At the r2SCAN shifted to the HSE06 gap level, BaGa₂O₄ (barium gallate) [Ama2] shows a refractive index at 589 nm (along a) of 1.76, a refractive index at 589 nm (along b) of 1.79 and a refractive index at 589 nm (along c) of 1.78. At the r2SCAN+rVV10 level, K3LaSc2Te6 [C2/m] shows an electrons per atom (filled shells, K 3p) of 6.0, a band centre from the valence band top (filled shells, K 3p) of -13.90 eV, an electrons per atom (filled shells, La 5d) of 1.9, an electrons per atom (filled shells, La 4f) of 0.2, a band centre from the valence band top (filled shells, La 4f) of -1.06 eV and an electrons per atom (filled shells, Sc 3d) of 1.6.